Computed values

r2SCAN+rVV10 run on amorphous Si3N4 with 4.3 NH2 and 4.3 NH per nm², etch step (*N)3Si(NH2) + HF(g) → (*N)2SiF(NH2) + *NH (HF breaking the Si-N back bond), at the Si that starts bonded to N at 1.73, N at 1.73, N at 1.79 and N at 1.79 Å, whose 1.79 Å bond breaks, 1.16 nm² cell (remark: not checked against measurements; one patch of a glass that a learned potential made; one site of one small amorphous model; the surface is metastable, as it has a lower form) finished: E_ads of the reactant (negative if bound) = -0.75 eV, reaction energy ΔE at the best site identified (product minus isolated reactants) = -2.14 eV
rev-vdW-DF2//r2SCAN+rVV10 run on H-covered 4H-SiC(000-1) with bilayer steps, apart from the reacting sites, reaction SiHCl3(g) → SiHCl2* + Cl* (dissociative adsorption; SiHCl2 goes to the C atom and Cl to the Si atom) at an atom of a step's edge and the lower terrace's nearest (bare Si and bare C), slab model with a 2.62 nm² lateral cell (remark: not checked against measurements) finished: reactant adsorption energy (negative if bound) = -0.61 eV, energy of reaction, from isolated reactants to product = -1.98 eV
HSE06-D3(BJ)//r2SCAN+rVV10 run on α-Al2O3(0001) slab with a fluorinated surface holding 10.2 F per nm², ligand transfer F* + SiCl4 → Cl* + SiFCl3, which hands Cl to a top Al atom (originally bonded to 2 O and 2 F), periodic surface cell, 1.37 nm² in area (remark: not checked against measurements; the starting site has a lower form) finished: reactant adsorption energy before reaction (negative means binding) = -0.42 eV, energy of reaction between the separated reactants and the separated products = -0.35 eV, reaction energy with products still adsorbed, relative to the separated reactants = -0.90 eV, energy change on desorption of the gaseous product = 0.54 eV
ωB97M-V//r2SCAN+rVV10 run on α-cristobalite SiO2(101) with 4.9 single silanols per nm², reaction O-H* + SiH(NMe2)3 → O-SiH(NMe2)2* + HNMe2 (first ligand exchange), 1.63 nm² cell (remark: not checked against measurements) finished: reactant adsorption energy (negative if bound) = -0.97 eV, E(separated products) − E(separated reactants) = -1.16 eV, reaction energy ΔE, separated reactants → separated products, at the most favorable site found = -1.18 eV, energy change from separated reactants to products still adsorbed on the surface = -1.52 eV, ΔE_des of the gaseous product = 0.36 eV
ωB97M-V//r2SCAN+rVV10 run on hydroxylated monoclinic HfO2(-111) with 2.3 terminal and 2.3 bridging OH/nm², reaction O-H* + SiMe3(OEt) → O-SiMe3* + EtOH (first ligand exchange), slab model with a 1.31 nm² lateral cell (remark: not checked against measurements) finished: reactant adsorption energy (negative if bound) = -1.38 eV, reaction energy ΔE, separated reactants → separated products, at the most favorable site found = -0.63 eV
HSE06-D3(BJ)//r2SCAN+rVV10 run on bare Ge(001)-2×1 surface, reaction SiH4(g) → SiH3* + H* (dissociative adsorption) at neighbouring atoms of two dimers in one row (bare Ge and bare Ge), slab model with a 2.56 nm² lateral cell (remark: not checked against measurements) finished: reactant adsorption energy (negative if bound) = -0.48 eV, energy of reaction, from isolated reactants to product = -1.35 eV
HSE06-D3(BJ)//r2SCAN+rVV10 with a ωB97M-V cluster correction run on Si(100) 2×1 with both atoms of every dimer bearing one Br, etch step (*Si)2(*SiBr)SiBr + Br2(g) → (*Si)2SiBr2 + *SiBr2 (Br2 breaking the Si-Si dimer bond), periodic surface cell, 1.18 nm² in area (remark: not checked against measurements) finished: reactant adsorption energy before reaction (negative means binding) = -0.22 eV
ωB97M-V//r2SCAN+rVV10 run on Si0.5Ge0.5(100)-(2×1):H surface (one H per dimer atom), reaction Si-H* + AlMe2(OiPr) → Si-AlMe(OiPr)* + CH4 (ligand exchange on a hydrogen-ended surface), slab model with a 1.22 nm² lateral cell (remark: not checked against measurements; one random arrangement of the alloy) finished: reactant adsorption energy (negative if bound) = -0.66 eV, E(separated products) − E(separated reactants) = -0.76 eV, energy change from separated reactants to products still adsorbed on the surface = -1.02 eV, ΔE_des of the gaseous product = 0.25 eV
rev-vdW-DF2//r2SCAN+rVV10 run on surface-fluorinated β-Ga2O3(010), 11.6 F nm⁻², ligand transfer F* + HBr → Br* + HF, which hands Br to a top Ga atom (originally bonded to 3 F and 2 O), periodic surface cell, 1.37 nm² in area (remark: not checked against measurements; the surface is metastable, as it has a lower form) finished: reactant adsorption energy before reaction (negative means binding) = -0.60 eV, energy of reaction between the separated reactants and the separated products = -0.59 eV, reaction energy with products still adsorbed, relative to the separated reactants = -1.43 eV, energy change on desorption of the gaseous product = 0.84 eV
HSE06-D3(BJ)//r2SCAN+rVV10 run on H-covered GaN(0001), reaction SiH4(g) + H* → SiH3* + H2(g) (exchange with a surface group; the molecule's Si atom gives one of its own H atoms to the leaving group, and takes the surface's) at a surface Ga atom, H on three top atoms in four, 1.05 nm² cell (remark: not checked against measurements) finished: reactant adsorption energy (negative if bound) = -0.70 eV, E(separated products) − E(separated reactants) = -0.28 eV, energy change from separated reactants to products still adsorbed on the surface = -0.53 eV, ΔE_des of the gaseous product = 0.25 eV
ωB97M-V//r2SCAN+rVV10 run on clean InAs(110) surface, reaction Ga(CH3)3(g) → Ga(CH3)2* + CH3* (dissociative adsorption; Ga(CH3)2 goes to the As atom and CH3 to the In atom) at two bonded surface atoms (bare In and bare As), slab model with a 1.57 nm² lateral cell (remark: not checked against measurements) finished: reactant adsorption energy (negative if bound) = -1.01 eV, energy of reaction, from isolated reactants to product = -1.24 eV